First-principles data

At the DFT (LDA) level, a substitutional niobium impurity at the titanium site in Ti2Ir6B [Fm-3m, #225] (1 in every 8 substituted) shows a density of states within about 0.4 eV of the Fermi level of 0.426 states/eV per atom.
At the DFT-r2SCAN level, a substitutional chlorine impurity at the phosphorus site in MnFe4B2P [Fmmm, #69] (1 in every 4 substituted) shows a density of states within about 0.4 eV of the Fermi level of 0.531 states/eV per atom, a spin polarisation near the Fermi level of -25.13 %, a net spin moment of the cell of 47.16 μB and a largest spin moment on one atom of 2.952 μB.
At the DFT (LDA) level, Ni substituting for Cr in YCr2O6 [P-31m] (1 in 6) shows a density of states within about 0.4 eV of the Fermi level of 0.474 states/eV per atom, a spin polarisation near the Fermi level of 86.13 %, a net spin moment of the cell of 7 μB and a largest spin moment on one atom of 1.236 μB.
According to r2SCAN+rVV10, a neutral vacancy on the barium sublattice in BaCaMg [I4mm, #107] (27 atoms per supercell) has a density of states within about 0.4 eV of the Fermi level of 1.032 states/eV per atom.
At the DFT-PBEsol level, W2Mo4C5Si [P3m1, #156] shows a density of states within about 0.4 eV of the Fermi level of 0.348 states/eV per atom, a shear modulus (Hill average) of 213.0 GPa, a Young's modulus (Hill average) of 529.3 GPa, an elastic constant C11 of 562.9 GPa, an elastic constant C12 of 223.2 GPa and an elastic constant C13 of 203.7 GPa.
According to HISS, a substitutional cadmium impurity at the gold site (14-fold site) in LaScAu4In2 [R-3m, #166] (1 in every 16 substituted) has a density of states within about 0.4 eV of the Fermi level of 0.338 states/eV per atom.
At the DFT (LDA) level, a neutral vacancy on the chromium sublattice (14-fold site) in Nb4WCr3N4 [Amm2, #38] (24 atoms per supercell) shows a density of states within about 0.4 eV of the Fermi level of 0.479 states/eV per atom.
According to DFT-PBEsol, a neutral vacancy on the gallium sublattice in Mg3Ag7Ga2 [I4/mmm, #139] (24 atoms per supercell) has a density of states within about 0.4 eV of the Fermi level of 0.283 states/eV per atom.